Simulation summary

r²SCAN+rVV10//rev-vdW-DF2 run on the reaction N2H4* → NH2NH* + H* on Ru(10-15) precovered with 8.9 NH per nm², 1.35 nm² cell (remark: the same calculation in rev-vdW-DF2 missed its lab check on clean surfaces' barriers; any barrier to entering the layer is left out) finished: transition-state level on the energy profile, with the gas-phase reactant as zero = -0.54 eV
RPBE//rev-vdW-DF2 run on CH3OH* → CH3O* + H* on Mo(110) precovered with 6.2 I/nm², 1.12 nm² surface supercell (remark: any barrier to entering the layer is left out) finished: transition-state level on the energy profile, with the gas-phase reactant as zero = 0.86 eV
optB88-vdW//rev-vdW-DF2 run on the reaction AlH3(N(CH3)3)* → AlH2(N(CH3)3)* + H* on Ir(111) precovered with 3.1 acac per nm², 1.61 nm² cell, acac: acetylacetonate (remark: the same calculation in rev-vdW-DF2 missed its lab check on clean surfaces' barriers; the layer has a lower arrangement that the search missed; the layer rearranges into a higher form than its reference, and a lower one may exist; the search may have missed a lower arrangement of the layer; any barrier to entering the layer is left out) finished: transition-state level on the energy profile, with the gas-phase reactant as zero = -3.04 eV
RPBE//rev-vdW-DF2 run on surface step Rh(acac)3* → Rh(CH3C(O)CHC(CH2)O)(acac)2* + H* on a slab of Rh(211) carrying 11.2 preadsorbed B atoms per nm², 1.78 nm² cell, acac: acetylacetonate finished: transition-state level on the energy profile, with the gas-phase reactant as zero = 1.64 eV, transition-state energy relative to that on the clean surface, both referenced to the gas phase = 0.30 eV